1. CuNiP in F-43m, No. 216, Au replacing Ni, 1/8 substitution: PBEsol substitution energy 1.51 eV
2. D022 VAl3 in I4/mmm, Zr substituting for Al (site 1 of 2), 1 in 27: LAK (remark: doubtful: it includes the strain energy of another functional's geometry) substitution energy 0.84 eV
3. AlC3Ta2Zr2 in P3m1, No. 156, Ge replacing C (site 4 of 6), 1/24 substitution: HSE06 substitution energy 4.22 eV
4. HfCo5 in F-43m, Cu substituting for Co (16-fold site), 1 in 20: LDA (remark: doubtful: it includes the strain energy of another functional's geometry) substitution energy 0.01 eV
5. CGaTi3 in R-3m, No. 166, Ge replacing Ga, 1/7 substitution: HSE06 substitution energy 0.20 eV
6. AlC2Hf4Sb in P-6m2, No. 187, Cd replacing Sb, 1/4 substitution: r²SCAN substitution energy 0.01 eV
7. cubic perovskite O3SrTi, Br replacing O, 1/24 substitution: r2SCAN+rVV10 substitution energy 6.11 eV
8. Bi3Y4 in I-43d, No. 220, Sn replacing Bi, 1/12 substitution: optB88-vdW (remark: doubtful: it includes the strain energy of another functional's geometry) substitution energy 0.04 eV
9. Ge4Hf4Ni in C2/m, No. 12, Zr replacing Hf (14-fold site), 1/12 substitution: PET-OMAD-S (machine-learned potential) substitution energy -0.31 eV
10. Ti3Mn8Ga in P3m1, Zr substituting for Ti (next to 12 Mn and 4 Ti), 1 in 9: MS-B86bl (remark: doubtful: it includes the strain energy of another functional's geometry) substitution energy 0.53 eV
11. C40 Si2W, Au replacing Si, 1/18 substitution: PBEsol substitution energy 1.39 eV
12. TaMn4Rh in F-43m, Ni substituting for Rh, 1 in 4: HSE06 (remark: doubtful: the cell isn't fully relaxed) substitution energy 1.03 eV
13. Ga4HgP4Se in Cm, No. 8, Sn replacing P (site 1 of 4), 1/12 substitution: PBEsol substitution energy 1.56 eV
14. Cr4GaNb in F-43m, No. 216, Sn replacing Ga, 1/4 substitution: AM05 substitution energy 0.23 eV
15. Au2Sr3 in R-3, No. 148, In replacing Au, 1/12 substitution: r²SCAN substitution energy 0.95 eV
16. AlIn2PSb2 in I-4m2, No. 119, Pb replacing Al, 1/5 substitution: r2SCAN+rVV10 (remark: doubtful) substitution energy 1.29 eV
17. In6GaTe4Se3 in Cm, Cl substituting for Se (site 3 of 3), 1 in 9: MS0 (remark: doubtful: it includes the strain energy of another functional's geometry) substitution energy -0.30 eV
18. Ba4BiOSb in I4mm, No. 107, S replacing Sb, 1/5 substitution: PET-OMat-S (machine-learned potential) substitution energy -0.81 eV
19. Al2NiRh in P4/mmm, No. 123, Si replacing Al (site 1 of 2), 1/12 substitution: PBEsol substitution energy 0.48 eV
20. AuCuIn2Te4 in I-4, Pt substituting for Au, 1 in 5: PBEsol substitution energy 0.39 eV
21. sinoite (N2OSi2), Au replacing Si, 1/16 substitution: PBEsol substitution energy 9.97 eV
22. ordered Cd0.25Zn0.75Te in P-4m2, No. 115, Cl replacing Te (next to 2 Cd and 2 Zn), 1/16 substitution: LDA substitution energy 0.34 eV
23. Sc4SiTe3 in I4/mmm, Sb substituting for Si, 1 in 4: LDA (remark: doubtful: it includes the strain energy of another functional's geometry) substitution energy -0.87 eV
24. In2N3Ti5 in R-3m, No. 166, Pb replacing In, 1/8 substitution: r2SCAN+rVV10+SOC (remark: doubtful: it includes the strain energy of another functional's geometry) substitution energy 0.78 eV
25. GeO8Zr3 in I-42m, No. 121, W replacing Ge, 1/4 substitution: HSE06 substitution energy 1.23 eV
26. kesterite Cu2GeS4Zn, Ti replacing Zn, 1/4 substitution: PET-OMat-S (machine-learned potential) substitution energy -0.13 eV
27. AsAuSi in P1, No. 1, Bi replacing Si (site 2 of 2), 1/12 substitution: HSE06 substitution energy 1.34 eV
28. Se2Si in P2_1/c, No. 14, Ir replacing Si (site 2 of 2), 1/8 substitution: r2SCAN+D3(BJ) (remark: doubtful) substitution energy 2.64 eV
29. Cd6CuInO8 in P-42m, No. 111, Zn replacing Cd (site 3 of 3), 1/12 substitution: HSE06 substitution energy -1.01 eV
30. As2SeZn4 in Cmcm, No. 63, Bi replacing As (6-fold site), 1/8 substitution: MACE-MPA-0 (machine-learned potential) substitution energy 0.83 eV
31. HfSe6TaZr in P3m1, No. 156, Bi replacing Ta, 1/4 substitution: mBEEF (remark: doubtful: it includes the strain energy of another functional's geometry) substitution energy 1.06 eV
32. Mg6PtRh2 in P-3m1, No. 164, Zn replacing Pt, 1/4 substitution: SevenNet-l3i5 (machine-learned potential) substitution energy 1.71 eV